DFT results

Formula  Symmetry  Case  Functional  Remark  Energy of substitution [eV]
1T-HfS$_{2}$  -  Mg substituting for Hf, sublattice concentration 1/9  r²SCAN  doubtful: it includes the strain energy of another functional's geometry  4.27
tetragonal HfPd$_{9}$Sn$_{2}$  P4/mmm, tetragonal  Sb substituting for Sn, sublattice concentration 1/4  HSE  -  0.56
Sr2Pd3AlSi4  C222  Pt substituting for Pd (5-fold site), 1 in 9  HSE  -  -0.70
ZnSnPSb  I212121  O substituting for P, 1 in 8  GGA-PBEsol  -  -0.77
Nb3Au  Pm-3n  Rh substituting for Au, 1 in 8  BEEF-vdW  doubtful: it includes the strain energy of another functional's geometry  -0.91
hexagonal La$_{4}$MnOSe$_{6}$  P6$_{3}$mc, hexagonal  Hf substituting for La (site 1 of 2), sublattice concentration 1/8  HSE  doubtful: it includes the strain energy of another functional's geometry  3.59
tetragonal PdNiGe  P4/nmm, tetragonal  Au substituting for Ni, sublattice concentration 1/8  vdW-DF  doubtful: it includes the strain energy of another functional's geometry  1.45
tetragonal SnO  -  B substituting for Sn, sublattice concentration 1/16  HSE06+D3(BJ)  -  0.05
B1 InSe  -  Nb substituting for In, sublattice concentration 1/16  PET-OMat-S (machine-learned potential)  -  -0.03
trigonal Sn$_{2}$PtS$_{2}$Se$_{4}$  P3m1, trigonal  P substituting for S (next to 3 Pt), sublattice concentration 1/8  SevenNet-0 (machine-learned potential)  doubtful: it includes the strain energy of another functional's geometry  0.07
Cd3ZnSe3Te  R3m  As substituting for Te, 1 in 4  GGA-PBEsol  -  1.41
MnRhSb  F-43m  Si substituting for Sb, 1 in 8  r²SCAN  -  0.46
tetragonal IrO$_{2}$  P4$_{2}$/mnm, tetragonal  Cd substituting for Ir, sublattice concentration 1/8  LDA  doubtful: it includes the strain energy of another functional's geometry  1.11
triclinic Ta$_{4}$Pt$_{5}$Ge$_{5}$  P1, triclinic  Sn substituting for Ge (9-fold site), sublattice concentration 1/10  optB86b-vdW  doubtful: it includes the strain energy of another functional's geometry  0.02
cubic MgO$_{2}$  -  Zr substituting for Mg, sublattice concentration 1/8  PET-OMat-S (machine-learned potential)  -  -2.35
ThSi2-type YSi$_{2}$  -  Pd substituting for Si, sublattice concentration 1/20  GGA-PBEsol  -  -2.40
Cu3Au-type Ni$_{3}$Sn  -  Lu substituting for Sn, sublattice concentration 1/8  GGA-PBEsol  -  -0.23
monoclinic Nb$_{4}$Mo$_{3}$Ru$_{7}$  P2/m, monoclinic  Ta substituting for Mo (8-fold site), sublattice concentration 1/6  r²SCAN  -  -1.28
rhombohedral Ba$_{2}$ScBiO$_{6}$  R$\bar{3}$, rhombohedral  N substituting for O, sublattice concentration 1/18  HSE  doubtful: it includes the strain energy of another functional's geometry  5.26
orthorhombic Ca$_{2}$AgSi$_{3}$  Fmmm, orthorhombic  As substituting for Si (site 2 of 2), sublattice concentration 1/12  r2SCAN+SOC  doubtful: it includes the strain energy of another functional's geometry  -0.30
cubic Cu$_{3}$N  Pm$\bar{3}$m, cubic  Sn substituting for Cu, sublattice concentration 1/24  LDA  doubtful: it includes the strain energy of another functional's geometry  0.66
tetragonal HfCoIn$_{5}$  P4/mmm, tetragonal  Cd substituting for In (12-fold site), sublattice concentration 1/20  GGA-PBEsol  -  -0.25
orthorhombic NiBiTe  Pmn2$_{1}$, orthorhombic  Al substituting for Ni, sublattice concentration 1/8  r²SCAN  -  0.24
tetragonal Y$_{3}$Zn  P4/mmm, tetragonal  Cu substituting for Zn, sublattice concentration 1/8  r²SCAN  -  0.42
orthorhombic ordered Ga$_{0.75}$Al$_{0.25}$P  C222$_{1}$, orthorhombic  In substituting for Al, sublattice concentration 1/8  HSE  -  0.96
MgHg2Te3  P3m1  P substituting for Te (site 3 of 6), 1 in 18  MACE-MPA-0+D3(BJ) (machine-learned potential)  -  0.86
monoclinic U$_{3}$Cu$_{4}$Ge$_{4}$  C2/m, monoclinic  Pb substituting for Ge (6-fold site), sublattice concentration 1/12  PET-OMat-S (machine-learned potential)  -  1.26
hexagonal LaPtAs  P6$_{3}$/mmc, hexagonal  P substituting for As, sublattice concentration 1/12  r2SCAN+SOC  doubtful: it includes the strain energy of another functional's geometry  -0.24
trigonal ordered Ga$_{0.875}$Al$_{0.125}$Se$_{0.625}$S$_{0.375}$  P3m1, trigonal  Ge substituting for Ga (site 4 of 7), sublattice concentration 1/21  rVV10  -  1.54
H6AlO4Br  C2/c  Cl substituting for Br, 1 in 4  SevenNet-0+D3(BJ) (machine-learned potential)  -  -0.24
rhombohedral TaWMoP$_{3}$  R3, rhombohedral  Ti substituting for Ta, sublattice concentration 1/4  GGA-PBEsol  -  -0.73
tetragonal ordered CsMg$_{0.5}$Cd$_{0.5}$P  P$\bar{4}$m2, tetragonal  Sb substituting for Cd, sublattice concentration 1/8  GGA-PBEsol  -  1.87